DFT results

r2SCAN predicts that argon trapped by the nitrogen vacancy in ZrN (zirconium nitride) [Fm-3m, no. 225] (Ar coordinated by 6 Zr and 12 N) has a shortest Ar-Zr distance of 2.58 Å, a shortest Ar-N distance of 3.24 Å and a distance of Ar from the nearest ideal N site (a vacated one) of 0.00 Å.